| Formula | Case | Method | Remark | Result |
|---|---|---|---|---|
| AlN(10-10), with one NH2 on each top Al and one H on each top N, after adsorbing 8.6 HCl per nm² | reaction HCl(g) → HCl(surface, split or whole), 0.93 nm² surface cell | RPBE//r²SCAN+rVV10 | not checked against measurements | mean energy of reaction for building up this coverage from zero -1.08 eV; mean energy of reaction for raising the coverage from 6.5 per nm² to this value -1.28 eV |
| initially bare cubic TaN(100), after replacing 10.4 N per nm² by O | reaction N(surface) + H2O(g) + 1/2 H2(g) → O(surface) + NH3(g), 0.77 nm² surface cell | RPBE//r²SCAN+rVV10 | not checked against measurements; a rebuilt layer, which a real surface needn't reach; the starting surface has a lower form | mean energy of reaction for building up this coverage from zero -1.30 eV; mean energy of reaction for raising the coverage from 7.8 per nm² to this value -1.27 eV |